With PBE, we obtain for PdIr in P3̄m1 (2 + 2 superlattice) a volume per atom of 15 Å³ per atom.
Calculations on ordered In₀.₅Al₀.₅S₀.₂₅Se₀.₇₅ in P3m1 with PET-OMat-S+D3(BJ) (machine-learned potential) yield a G_Hill of 17.53 GPa, a Young's modulus (Voigt–Reuss–Hill average) of 44.64 GPa, a second-order elastic constant C11 of 80.68 GPa, a second-order elastic constant C12 of 25.80 GPa, a second-order elastic constant C13 of 14.16 GPa and a second-order elastic constant C33 of 43.20 GPa.
Calculations on PbSnSeTe in R3m with PBE yield a calculated electronic band gap of 0.2 eV.
Calculations on ordered Sn₀.₅Si₀.₂₅Ge₀.₂₅ in P2/m (1 + 1 superlattice) with PBEsol (remark: doubtful: it includes the strain energy of another functional's geometry) yield a formation enthalpy of 0.2 eV/atom.
Calculations on ZrSi₂CGe₂ in Imm2 with PBE yield a volume per atom of 19 Å³ per atom.
With PBE, we obtain for Li₂CuAgF₄ in P6̄m2 (1 + 1 superlattice) a density of states within about 0.4 eV of the Fermi energy of 0.265 states/eV per atom.
Calculations on YAl2SiGe in P3m1 (3 + 3 superlattice) with PBEsol yield a volume per atom of 20 Å³ per atom.
With PBE+D3(BJ), we obtain for ordered ZrSTe₀.₅Se₀.₅ in P3m1 a calculated electronic band gap of 0.0 eV.